Simulation summary

Q: What does r2SCAN shifted to the HSE06 gap+SOC give for rhombohedral Bi6PuO12 (No. 148)?
A: The refractive index at long wavelengths is 2.28, the electronic permittivity is 5.18, the refractive index at 589 nm is 2.35, the birefringence at long wavelengths is 0.058, the birefringence at 589 nm is 0.069 and the Abbe number is 22.

Task: estimate the r2SCAN+rVV10 shifted to the HSE06 gap result for orthorhombic ZrSnTe3 (No. 62).
Answer: refractive index at long wavelengths 3.78, electronic permittivity 14.3, refractive index at 589 nm 3.89, birefringence at long wavelengths 0.434, birefringence at 589 nm 1.076 and onset of direct absorption at 1 per μm 0.67 eV

Q: What does r2SCAN+U shifted to the HSE06 gap give for monoclinic CeYCl5 (No. 11)?
A: The refractive index at long wavelengths is 2.19, the electronic permittivity is 4.80, the refractive index at 589 nm is 1.91, the birefringence at long wavelengths is 0.495, the birefringence at 589 nm is 0.554 and the onset of direct absorption at 1 per μm is 1.42 eV.

Task: estimate the r2SCAN+rVV10 shifted to the HSE06 gap result for CsCrP2Se3S4 (C2).
Answer: refractive index at long wavelengths 2.35, electronic permittivity 5.53, refractive index at 589 nm 2.52, birefringence at long wavelengths 0.228, birefringence at 589 nm 0.318 and Abbe number 8.8

Task: estimate the r2SCAN shifted to the HSE06 gap result for tetragonal KBaPaO4 (No. 107).
Answer: refractive index at long wavelengths 1.84, electronic permittivity 3.38, refractive index at 589 nm 1.87, birefringence at long wavelengths 0.069, birefringence at 589 nm 0.071 and Abbe number 42

Q: What does r2SCAN shifted to the HSE06 gap give for monoclinic Li2PtO3 (No. 12)?
A: The refractive index at long wavelengths is 2.24, the electronic permittivity is 5.04, the refractive index at 589 nm is 2.32, the birefringence at long wavelengths is 0.158, the birefringence at 589 nm is 0.179 and the Abbe number is 21.

Q: What does r2SCAN shifted to the HSE06 gap give for monoclinic NdSbO4 (No. 14)?
A: The refractive index at long wavelengths is 1.96, the electronic permittivity is 3.86, the refractive index at 589 nm is 2.00, the birefringence at long wavelengths is 0.046, the birefringence at 589 nm is 0.047 and the Abbe number is 37.

Task: estimate the r2SCAN+rVV10 shifted to the HSE06 gap result for triclinic C17H16N4O2 (No. 2).
Answer: refractive index at long wavelengths 1.76, electronic permittivity 3.08, refractive index at 589 nm 1.80, birefringence at long wavelengths 0.248, birefringence at 589 nm 0.271 and Abbe number 26

Q: What does r2SCAN shifted to the HSE06 gap give for pyroxene CaZnGe2O6?
A: The refractive index at long wavelengths is 1.80, the electronic permittivity is 3.26, the refractive index at 589 nm is 1.83, the birefringence at long wavelengths is 0.048, the birefringence at 589 nm is 0.050 and the Abbe number is 47.

Q: What does r2SCAN+U shifted to the HSE06 gap give for Fe2GaO4 (C2/c)?
A: The refractive index at long wavelengths is 2.33, the electronic permittivity is 5.45, the refractive index at 589 nm is 2.12, the birefringence at long wavelengths is 0.269, the birefringence at 589 nm is 0.263 and the onset of direct absorption at 1 per μm is 1.15 eV.

Q: What does r2SCAN+rVV10 shifted to the HSE06 gap give for triclinic C18H12ClN5 (No. 2)?
A: The refractive index at long wavelengths is 1.85, the electronic permittivity is 3.42, the refractive index at 589 nm is 1.92, the birefringence at long wavelengths is 0.269, the birefringence at 589 nm is 0.335 and the Abbe number is 16.

Q: What does r2SCAN+rVV10 shifted to the HSE06 gap give for rhombohedral BaSn2I6 (No. 166)?
A: The refractive index at long wavelengths is 2.36, the electronic permittivity is 5.55, the refractive index at 589 nm is 2.56, the birefringence at long wavelengths is 0.100, the birefringence at 589 nm is 0.134 and the onset of direct absorption at 1 per μm is 2.81 eV.

Task: estimate the r2SCAN shifted to the HSE06 gap result for GdPaO4 (R-3m).
Answer: refractive index at long wavelengths 2.14, electronic permittivity 4.59, refractive index at 589 nm 2.19, birefringence at long wavelengths 0.062, birefringence at 589 nm 0.064 and Abbe number 35

Q: What does r2SCAN shifted to the HSE06 gap give for rhombohedral GeNb2O6 (No. 146)?
A: The refractive index at long wavelengths is 2.24, the electronic permittivity is 5.04, the refractive index at 589 nm is 2.34, the birefringence at long wavelengths is 0.068, the birefringence at 589 nm is 0.067 and the Abbe number is 18.

Q: What does r2SCAN+rVV10 shifted to the HSE06 gap give for monoclinic Tl3TeCl7 (No. 8)?
A: The refractive index at long wavelengths is 2.13, the electronic permittivity is 4.52, the refractive index at 589 nm is 2.27, the birefringence at long wavelengths is 0.086, the birefringence at 589 nm is 0.138 and the Abbe number is 9.0.

Task: estimate the r2SCAN+U+rVV10 shifted to the HSE06 gap result for trigonal RbAgMnBr6 (No. 149).
Answer: refractive index at long wavelengths 2.74, electronic permittivity 7.53, refractive index at 589 nm 1.88, birefringence at long wavelengths 0.631, birefringence at 589 nm 0.110 and onset of direct absorption at 1 per μm 0.69 eV

Task: estimate the r2SCAN+rVV10 shifted to the HSE06 gap result for monoclinic NaBrF6 (No. 12).
Answer: refractive index at long wavelengths 1.73, electronic permittivity 3.01, refractive index at 589 nm 1.78, birefringence at long wavelengths 0.049, birefringence at 589 nm 0.054 and Abbe number 21

Task: estimate the r2SCAN shifted to the HSE06 gap result for monoclinic La2Ti2O7 (No. 12).
Answer: refractive index at long wavelengths 1.91, electronic permittivity 3.65, refractive index at 589 nm 1.95, birefringence at long wavelengths 0.041, birefringence at 589 nm 0.043 and Abbe number 35

Task: estimate the r2SCAN+rVV10 shifted to the HSE06 gap result for CsRb2Bi2Br9 (P-3m1).
Answer: refractive index at long wavelengths 2.06, electronic permittivity 4.25, refractive index at 589 nm 2.19, birefringence at long wavelengths 0.013, birefringence at 589 nm 0.021 and Abbe number 9.8

Task: estimate the r2SCAN shifted to the HSE06 gap result for delafossite CuRhO2 (R-3m).
Answer: refractive index at long wavelengths 2.73, electronic permittivity 7.46, refractive index at 589 nm 2.97, birefringence at long wavelengths 0.142, birefringence at 589 nm 0.154 and onset of direct absorption at 1 per μm 3.01 eV

Q: What does r2SCAN shifted to the HSE06 gap give for trigonal BaIrV2O8 (No. 147)?
A: The refractive index at long wavelengths is 2.41, the electronic permittivity is 5.81, the refractive index at 589 nm is 2.35, the birefringence at long wavelengths is 0.218, the birefringence at 589 nm is 0.211 and the onset of direct absorption at 1 per μm is 1.27 eV.

Task: estimate the r2SCAN+rVV10 shifted to the HSE06 gap result for monoclinic ordered AgTe1.5S0.5 (No. 9).
Answer: refractive index at long wavelengths 5.14, electronic permittivity 26.4, refractive index at 589 nm 3.71, birefringence at long wavelengths 0.826, birefringence at 589 nm 0.939 and onset of direct absorption at 1 per μm 0.80 eV

Q: What does r2SCAN+rVV10 shifted to the HSE06 gap give for triclinic C15H12ClF2N3O3 (No. 2)?
A: The refractive index at long wavelengths is 1.87, the electronic permittivity is 3.50, the refractive index at 589 nm is 2.00, the birefringence at long wavelengths is 0.543, the birefringence at 589 nm is 0.691 and the onset of direct absorption at 1 per μm is 2.45 eV.

Task: estimate the r2SCAN+rVV10 shifted to the HSE06 gap result for MgPuI6 (P-31m).
Answer: refractive index at long wavelengths 2.27, electronic permittivity 5.15, refractive index at 589 nm 2.29, birefringence at long wavelengths 0.118, birefringence at 589 nm 0.336 and onset of direct absorption at 1 per μm 1.46 eV

Q: What does r2SCAN+U shifted to the HSE06 gap give for tetragonal SrCo2V2O8 (No. 110)?
A: The refractive index at long wavelengths is 2.13, the electronic permittivity is 4.56, the refractive index at 589 nm is 2.22, the birefringence at long wavelengths is 0.023, the birefringence at 589 nm is 0.020 and the Abbe number is 18.

Task: estimate the r2SCAN+U shifted to the HSE06 gap result for orthorhombic Fr2CoSiO4 (No. 36).
Answer: refractive index at long wavelengths 1.76, electronic permittivity 3.10, refractive index at 589 nm 1.79, birefringence at long wavelengths 0.012, birefringence at 589 nm 0.015 and Abbe number 42

Q: What does r2SCAN+rVV10 shifted to the HSE06 gap give for BiS2 (C2/m)?
A: The refractive index at long wavelengths is 3.01, the electronic permittivity is 9.06, the refractive index at 589 nm is 3.55, the birefringence at long wavelengths is 0.295, the birefringence at 589 nm is 0.652 and the onset of direct absorption at 1 per μm is 2.13 eV.

Q: What does r2SCAN+rVV10 shifted to the HSE06 gap give for triclinic C9H9Br3 (No. 2)?
A: The refractive index at long wavelengths is 1.85, the electronic permittivity is 3.42, the refractive index at 589 nm is 1.90, the birefringence at long wavelengths is 0.359, the birefringence at 589 nm is 0.401 and the Abbe number is 25.

Task: estimate the r2SCAN+rVV10 shifted to the HSE06 gap result for C8H10KNO6S (P-1).
Answer: refractive index at long wavelengths 1.69, electronic permittivity 2.84, refractive index at 589 nm 1.72, birefringence at long wavelengths 0.311, birefringence at 589 nm 0.358 and Abbe number 26

Q: What does r2SCAN+rVV10 shifted to the HSE06 gap give for monoclinic Ge5F12 (No. 14)?
A: The refractive index at long wavelengths is 1.67, the electronic permittivity is 2.78, the refractive index at 589 nm is 1.69, the birefringence at long wavelengths is 0.008, the birefringence at 589 nm is 0.009 and the Abbe number is 36.

Task: estimate the r2SCAN shifted to the HSE06 gap result for rhombohedral LiSr3NbO6 (No. 167).
Answer: refractive index at long wavelengths 1.94, electronic permittivity 3.76, refractive index at 589 nm 1.98, birefringence at long wavelengths 0.004, birefringence at 589 nm 0.006 and Abbe number 32

Task: estimate the r2SCAN+rVV10 shifted to the HSE06 gap result for orthorhombic TlPb2PuCl8 (No. 47).
Answer: refractive index at long wavelengths 1.91, electronic permittivity 3.65, refractive index at 589 nm 1.95, birefringence at long wavelengths 0.020, birefringence at 589 nm 0.022 and Abbe number 37